Simulation summary

* BeAl2Si34C36 [Cm]: r²SCAN bulk modulus B 221 GPa
* AlMn₂O₆ [P4₂/mnm]: r²SCAN shear modulus 125 GPa, tensile modulus 320 GPa
* Zn₃TeSe₂ [Cc]: r²SCAN+rVV10 V/N 24.2 Å³ per atom
* OsMg₂Ca₄O₄ [I4/mmm]: r²SCAN+rVV10 E_f -2.28 eV per atom